ordered Hf0.5Zr0.5O2 [Cmmm, no. 65], Ti at an interstitial site
functional: DFT-HSE06
shortest Ti–O bond length, q = +4: 1.86 Å
shortest Ti–O bond length, q = +3: 1.92 Å
shortest Ti–O bond length, q = +2: 1.97 Å
shortest Ti–O bond length, q = +1: 2.06 Å
shortest Ti–O bond length, q = 0: 2.13 Å
shortest Ti–O bond length, q = -1: 2.14 Å

Si2ON2 [Cmc21, no. 36], Ti incorporated on the Si sublattice
functional: DFT-r2SCAN
remark: this charge state isn't settled
shortest Ti–O bond length, q = +1: 1.84 Å
distance of the Ti atom from the lattice site, charge +1: 0.13 Å